the reaction Ni(CH2CHCH2)(Cp)* → Ni(Cp)* + CH2CHCH2* on Si-terminated NiSi2(111) precovered with 5.2 CH2CHCH2 per nm², 1.15 nm² cell by harmonic transition-state theory on r²SCAN+rVV10//rev-vdW-DF2 (remark: the same calculation in rev-vdW-DF2 missed its lab check on clean surfaces' barriers; the surface itself rearranges; the layer rearranges into a lower form than its reference; the barrier may be too high, as the path starts above the reactants' lowest state; counts from the reactant's rearranged layer; the top may be too high, as its layer is in a higher form than the reactant's; the search may have missed a lower arrangement of the layer; the path may rise further; a lower path may have been missed; only an estimate, as no saddle converged; may be too fast, as any rise to the separated fragments isn't counted) -> log10 kf(200 °C) in s⁻¹ -29.3, log10 kf(300 °C) in s⁻¹ -22.2, log10 kf(400 °C) in s⁻¹ -17.2
the reaction SiH3Cl* → SiH3* + Cl* on Ru/Si-terminated CsCl-type RuSi(110) precovered with 7.2 Cl per nm², 0.97 nm² cell by harmonic transition-state theory on RPBE//rev-vdW-DF2 (remark: the layer rearranges into a higher form than its reference, and a lower one may exist; the saddle has no imaginary mode on a rigid slab; the surface itself rearranges; the reactant is unbound in this method, so this means little) -> log10 kf(200 °C) in s⁻¹ 0.6, log10 kf(300 °C) in s⁻¹ 2.7, log10 kf(400 °C) in s⁻¹ 4.2
reaction Ru(PhEt)(chd)* → Ru(chd)* + PhEt* on Ru(10-11), PhEt: ethylbenzene, chd: 1,3-cyclohexadiene by harmonic transition-state theory on optB88-vdW//rev-vdW-DF2 (remark: the same calculation in rev-vdW-DF2 missed its lab check on barriers; an adsorbed state has a lower form, perhaps behind a barrier; the path may rise further; only an estimate, as no saddle converged) -> log10 kf(200 °C) in s⁻¹ 5.4, log10 kf(300 °C) in s⁻¹ 6.7, log10 kf(400 °C) in s⁻¹ 7.7
the reaction Al(C2H5)F* → AlF* + C2H5* on Al-terminated D023-ZrAl3(110) by harmonic transition-state theory on rev-vdW-DF2 (remark: this method missed its lab check on barriers) -> log10 kf(200 °C) in s⁻¹ 7.8, log10 kf(300 °C) in s⁻¹ 8.6, log10 kf(400 °C) in s⁻¹ 9.3, log10 kb (s⁻¹ per site, unit coverages) at 300 °C 12.5
elementary step CCOH* → CCO* + H* at the Al/Ru-terminated (110) surface of RuAl by harmonic transition-state theory on optB88-vdW//rev-vdW-DF2 (remark: the same calculation in rev-vdW-DF2 missed its lab check on barriers) -> log10 kf(200 °C) in s⁻¹ 5.1, log10 kf(300 °C) in s⁻¹ 6.4, log10 kf(400 °C) in s⁻¹ 7.4, log10 kb (s⁻¹ per site, unit coverages) at 300 °C -2.1
reaction Si2H6* → 2 SiH3* on Si-terminated C54-TiSi2(111) precovered with 3.9 (Cp) per nm², 1.82 nm² of surface per periodic cell by harmonic transition-state theory on RPBE//rev-vdW-DF2 (remark: the layer has a lower arrangement that the search missed; the reactant is unbound in this method, so this means little) -> log10 kf(200 °C) in s⁻¹ -8.1, log10 kf(300 °C) in s⁻¹ -5.0, log10 kf(400 °C) in s⁻¹ -2.7
the reaction SiH2I2* → SiH2I* + I* on Ni-terminated δ-Ni2Si(100) (axes b < a < c) precovered with 22.9 Ni per nm², 1.05 nm² cell by harmonic transition-state theory on RPBE//rev-vdW-DF2 (remark: it may split as it lands; the saddle is mainly another motion than the bond's breaking; further bonds break past the saddle) -> log10 kf(200 °C) in s⁻¹ 11.5, log10 kf(300 °C) in s⁻¹ 11.7, log10 kf(400 °C) in s⁻¹ 11.8
*SiH(CH₃)₃ → *Si(CH₃)₃ + *H on CH₃*-precovered Ir(111), 7.8 CH₃* nm⁻², 1.03 nm² of surface per periodic cell by harmonic transition-state theory on optB88-vdW//rev-vdW-DF2 (remark: the same calculation in rev-vdW-DF2 missed its lab check on clean surfaces' barriers; the barrier may be too high, as the path starts above the reactants' lowest state; the layer rearranges into a higher form than its reference, and a lower one may exist; may be too fast, as any rise to the separated fragments isn't counted) -> log10 kf(200 °C) in s⁻¹ -8.0, log10 kf(300 °C) in s⁻¹ -5.0, log10 kf(400 °C) in s⁻¹ -2.8, log10(reaction probability per collision from the gas) at 300 °C, site blocking by the layer ignored -16.7
the reaction MoO2Cl2* → MoOCl2* + O* on Si-terminated tetragonal MoSi2(112) precovered with 4.8 Cl per nm², 1.24 nm² cell by harmonic transition-state theory on RPBE//rev-vdW-DF2 (remark: the surface itself rearranges; the layer rearranges into a higher form than its reference, and a lower one may exist; the saddle has no imaginary mode on a rigid slab; may be too fast, as any rise to the separated fragments isn't counted; the reactant is unbound in this method, so this means little) -> log10 kf(200 °C) in s⁻¹ 9.0, log10 kf(300 °C) in s⁻¹ 9.7, log10 kf(400 °C) in s⁻¹ 10.1
the reaction SiH3CH3* → SiH2CH3* + H* on Si-terminated TaSi2(10-12) precovered with 9.2 Cl per nm², 1.53 nm² cell by harmonic transition-state theory on rev-vdW-DF2 (remark: this method missed its lab check on clean surfaces' barriers; the surface itself rearranges; the layer has a lower arrangement that the search missed; the layer rearranges into a higher form than its reference, and a lower one may exist; may include a further rebuilding of the surface; the layer is metastable) -> log10 kf(200 °C) in s⁻¹ -0.5, log10 kf(300 °C) in s⁻¹ 1.3, log10 kf(400 °C) in s⁻¹ 2.6
reaction SiH3CH3* → CH3* + SiH3* on Si-terminated CoSi2(111) precovered with 3.4 (EtCp) per nm², 1.49 nm² of surface per periodic cell by harmonic transition-state theory on r²SCAN+rVV10//rev-vdW-DF2 (remark: the same calculation in rev-vdW-DF2 missed its lab check on clean surfaces' barriers; the layer has a lower arrangement that the search missed; only an estimate, as no saddle converged) -> log10 kf(200 °C) in s⁻¹ -23.1, log10 kf(300 °C) in s⁻¹ -17.0, log10 kf(400 °C) in s⁻¹ -12.7, log10(reaction probability per collision from the gas) at 300 °C, site blocking by the layer ignored -29.4
reaction RhCp(CO)2* → Rh(cyclo[CCHCHCHCH])(CO)2* + H* on Rh(111) precovered with 7.6 CO per nm², 1.57 nm² of surface per periodic cell by harmonic transition-state theory on optB88-vdW//rev-vdW-DF2 (remark: the same calculation in rev-vdW-DF2 missed its lab check on clean surfaces' barriers; may be too fast, as any rise to the separated fragments isn't counted) -> log10 kf(200 °C) in s⁻¹ 0.1, log10 kf(300 °C) in s⁻¹ 2.3, log10 kf(400 °C) in s⁻¹ 3.8, log10(reaction probability per collision from the gas) at 300 °C, site blocking by the layer ignored 0.0
elementary step cyclo[CH₂CH₂CH₂CH₂CH]* → cyclo[CH₂CH₂CH₂CHCH]* + H* on the Hf/N-terminated HfN(100) surface by harmonic transition-state theory on r²SCAN+rVV10//rev-vdW-DF2 (remark: the same calculation in rev-vdW-DF2 missed its lab check on barriers) -> log10 kf(200 °C) in s⁻¹ 2.7, log10 kf(300 °C) in s⁻¹ 4.6, log10 kf(400 °C) in s⁻¹ 5.8, log10 kb (s⁻¹ per site, unit coverages) at 300 °C 2.4
Ni(CH₂CHCH₂)₂* → Ni(CH₂CHCH₂)* + CH₂CHCH₂* on the (111) face of NiSi, Ni/Si-terminated, with 2.6 H nm⁻² preadsorbed, 1.16 nm² of surface per periodic cell by harmonic transition-state theory on RPBE//rev-vdW-DF2 (remark: the layer rearranges into a higher form than its reference, and a lower one may exist; may be too fast, as any rise to the separated fragments isn't counted) -> log10 kf(200 °C) in s⁻¹ 6.8, log10 kf(300 °C) in s⁻¹ 7.8, log10 kf(400 °C) in s⁻¹ 8.5, log10(reaction probability per collision from the gas) at 300 °C, site blocking by the layer ignored -5.3
chd* → cyclo[CH₂CHCHCHCHCH]* + H* on the (110) facet of Mo precovered with 5.3 I per square nanometre, 1.12 nm² cell, chd: 1,3-cyclohexadiene by harmonic transition-state theory on RPBE//rev-vdW-DF2 (remark: the layer rearranges into a higher form than its reference, and a lower one may exist; may be too fast, as any rise to the separated fragments isn't counted; the reactant is unbound in this method, so this means little) -> log10 kf(200 °C) in s⁻¹ 12.4, log10 kf(300 °C) in s⁻¹ 12.6, log10 kf(400 °C) in s⁻¹ 12.8
WOCl₄* → WOCl₃* + Cl* step on Si-terminated t-WSi₂(112) at a CH₃ precoverage of 4.8 nm⁻², 1.24 nm² of surface per periodic cell by harmonic transition-state theory on rev-vdW-DF2 (remark: this method missed its lab check on clean surfaces' barriers; includes a transfer of charge that depends on the cell, and is probably overstated; the surface itself rearranges; the layer rearranges into a higher form than its reference, and a lower one may exist; DFT didn't follow the whole path; may be too fast, as any rise to the separated fragments isn't counted) -> log10 kf(200 °C) in s⁻¹ -4.3, log10 kf(300 °C) in s⁻¹ -1.5, log10 kf(400 °C) in s⁻¹ 0.4
reaction Si2Cl6* → 2 SiCl3* on Co/Si-terminated CoSi(100) precovered with 1.9 (EtCp) per nm², 1.56 nm² of surface per periodic cell by harmonic transition-state theory on rev-vdW-DF2 (remark: this method missed its lab check on clean surfaces' barriers; the barrier may be far too high, as the top wasn't joined to the reactant; no saddle, as the path falls straight to the products; may be too fast, as any rise to the separated fragments isn't counted) -> log10 kf(200 °C) in s⁻¹ 0.7, log10 kf(300 °C) in s⁻¹ 2.6, log10 kf(400 °C) in s⁻¹ 4.0, log10(reaction probability per collision from the gas) at 300 °C, site blocking by the layer ignored -3.0
the reaction cyclo[C(CHCH)CCCHCH]* → CHCHCCHCHCC* on Al-terminated NiAl(100) by harmonic transition-state theory on r²SCAN+rVV10//rev-vdW-DF2 (remark: the same calculation in rev-vdW-DF2 missed its lab check on barriers) -> log10 kf(200 °C) in s⁻¹ -5.9, log10 kf(300 °C) in s⁻¹ -2.5, log10 kf(400 °C) in s⁻¹ -0.2, decadic logarithm of the backward rate coefficient in s⁻¹ at 300 °C -1.2
decomposition of adsorbed Mo(NH₃)P(PF₃)₂ to adsorbed MoP(PF₃)₂ and NH₃ over the Mo/N-terminated (001) surface of β-Mo₂N by harmonic transition-state theory on rev-vdW-DF2 (remark: this method missed its lab check on barriers) -> log10 kf(200 °C) in s⁻¹ 2.1, log10 kf(300 °C) in s⁻¹ 4.0, log10 kf(400 °C) in s⁻¹ 5.4
Al(CH₃)₂* + CuI* → Al(CH₃)₂I* + Cu* reaction on the θ phase of CuAl₂, (101) surface, Al/Cu-terminated by harmonic transition-state theory on r²SCAN+rVV10//rev-vdW-DF2 (remark: the same calculation in rev-vdW-DF2 missed its lab check on barriers) -> log10 of the forward rate coefficient in s⁻¹ per surface site at 200 °C, for unit coverages of the reactants 5.9, log10 of the forward rate coefficient in s⁻¹ per surface site at 300 °C, for unit coverages of the reactants 6.8, log10 of the forward rate coefficient in s⁻¹ per surface site at 400 °C, for unit coverages of the reactants 7.4
the reaction Al(C2H5)3* → Al(C2H5)2* + C2H5* on Al-terminated γ-TiAl(110) precovered with 8.8 Cl per nm², 1.37 nm² cell by harmonic transition-state theory on RPBE//rev-vdW-DF2 (remark: the surface itself rearranges; the layer rearranges into a lower form than its reference; an adsorbed state may be short-lived; counts from the reactant's rearranged layer; the top may be too high, as its layer is in a higher form than the reactant's; the search may have missed a lower arrangement of the layer; may include a further rebuilding of the surface; the layer is metastable; may be too fast, as any rise to the separated fragments isn't counted; the reactant is unbound in this method, so this means little) -> log10 kf(200 °C) in s⁻¹ 5.4, log10 kf(300 °C) in s⁻¹ 6.5, log10 kf(400 °C) in s⁻¹ 7.2
the reaction CH2OH* → CH2* + OH* on Si-terminated HfSi(210) (axes b < c < a) by harmonic transition-state theory on RPBE//rev-vdW-DF2 -> log10 kf(200 °C) in s⁻¹ 9.0, log10 kf(300 °C) in s⁻¹ 9.8, log10 kf(400 °C) in s⁻¹ 10.3, log10 kb (s⁻¹ per site, unit coverages) at 300 °C -6.2
reaction SiF* → F* + Si* on Si-terminated ZrSi2(021) (axes c < a < b) by harmonic transition-state theory on r²SCAN+rVV10//rev-vdW-DF2 (remark: the same calculation in rev-vdW-DF2 missed its lab check on barriers) -> log10 kf(200 °C) in s⁻¹ -0.9, log10 kf(300 °C) in s⁻¹ 1.5, log10 kf(400 °C) in s⁻¹ 3.1, log10 kb (s⁻¹ per site, unit coverages) at 300 °C 1.5
SiH₃N(C(CH₃)(NCH(CH₃)₂))(CH(CH₃)₂)* → iPr-amd* + SiH₃* on Cu(111), iPr-amd: N,N'-diisopropylacetamidinate by harmonic transition-state theory on r²SCAN+rVV10//rev-vdW-DF2 (remark: the same calculation in rev-vdW-DF2 missed its lab check on barriers; a lower, chelated state may have been missed) -> log10 kf(200 °C) in s⁻¹ 7.5, log10 kf(300 °C) in s⁻¹ 8.4, log10 kf(400 °C) in s⁻¹ 9.0
dissociation of Ta(NH₂)I₅* into Ta(NH₂)I₄* and I* on N-terminated ε-TaN(10-11) by harmonic transition-state theory on rev-vdW-DF2 (remark: this method missed its lab check on barriers; no saddle, as the path falls straight to the products) -> log10 kf(200 °C) in s⁻¹ 11.9, log10 kf(300 °C) in s⁻¹ 12.0, log10 kf(400 °C) in s⁻¹ 12.0, log10 kb (s⁻¹ per site, unit coverages) at 300 °C -19.3
the reaction AlCl3* → AlCl2* + Cl* on Al-terminated Ni2Al3(10-11) by harmonic transition-state theory on rev-vdW-DF2 (remark: this method missed its lab check on barriers) -> log10 kf(200 °C) in s⁻¹ 8.0, log10 kf(300 °C) in s⁻¹ 8.9, log10 kf(400 °C) in s⁻¹ 9.5, log10 kb (s⁻¹ per site, unit coverages) at 300 °C 9.2, log₁₀ of the surface reaction probability per collision from the gas phase at 300 °C 0.0
reaction Co(tmeda)Cl₂* + Si* → Co(tmeda)Cl* + SiCl* on Co(0001), tmeda: tetramethylethylenediamine by harmonic transition-state theory on optB88-vdW//rev-vdW-DF2 (remark: the same calculation in rev-vdW-DF2 missed its lab check on barriers; a bond is so stretched that an adsorbate may be little more than its pieces; close to its periodic image, so may depend on the cell's size; only an estimate, as no saddle converged; further bonds break past the saddle) -> log10 of the forward rate coefficient in s⁻¹ per surface site at 200 °C, for unit coverages of the reactants 8.4, log10 of the forward rate coefficient in s⁻¹ per surface site at 300 °C, for unit coverages of the reactants 9.2, log10 of the forward rate coefficient in s⁻¹ per surface site at 400 °C, for unit coverages of the reactants 9.8
the reaction HCl* → Cl* + H* on Al/Rh-terminated RhAl(110) precovered with 6.9 Cl per nm², 1.01 nm² cell by harmonic transition-state theory on optB88-vdW//rev-vdW-DF2 (remark: the same calculation in rev-vdW-DF2 missed its lab check on clean surfaces' barriers; an adsorbed state may be short-lived) -> log10 kf(200 °C) in s⁻¹ 10.1, log10 kf(300 °C) in s⁻¹ 10.7, log10 kf(400 °C) in s⁻¹ 11.1
transfer of the CH₃CH(CH₃)NCHCHNC(CH₃)CH₃ ligand from adsorbed Ni(CH₃CH(CH₃)NCHCHNC(CH₃)CH₃) to the Ni(111) surface, giving Ni* and CH₃CH(CH₃)NCHCHNC(CH₃)CH₃* by harmonic transition-state theory on optB88-vdW//rev-vdW-DF2 (remark: the same calculation in rev-vdW-DF2 missed its lab check on barriers; DFT didn't follow the whole path) -> log10 kf(200 °C) in s⁻¹ 3.5, log10 kf(300 °C) in s⁻¹ 4.9, log10 kf(400 °C) in s⁻¹ 5.8, log10 kb (s⁻¹ per site, unit coverages) at 300 °C 7.1
the reaction AlH3(N(CH3)3)* → AlH3* + N(CH3)3* on Al-terminated Al3Ti(110) precovered with 15.0 F per nm², 1.4 nm² cell by harmonic transition-state theory on optB88-vdW//rev-vdW-DF2 (remark: the same calculation in rev-vdW-DF2 missed its lab check on clean surfaces' barriers; the surface itself rearranges; the layer rearranges into a lower form than its reference; an adsorbed state may be short-lived; it may split as it lands; counts from the reactant's rearranged layer; may include a further rebuilding of the surface; may be too fast, as any rise to the separated fragments isn't counted) -> log10 kf(200 °C) in s⁻¹ -2.1, log10 kf(300 °C) in s⁻¹ 0.4, log10 kf(400 °C) in s⁻¹ 2.2
elementary step SiBrCl* + * → SiBr* + Cl* on Mo₅Si₃(110) with Si termination by harmonic transition-state theory on RPBE//rev-vdW-DF2 -> log10 kf(200 °C) in s⁻¹ 3.5, log10 kf(300 °C) in s⁻¹ 5.0, log10 kf(400 °C) in s⁻¹ 6.2, log10 kb (s⁻¹ per site, unit coverages) at 300 °C 3.1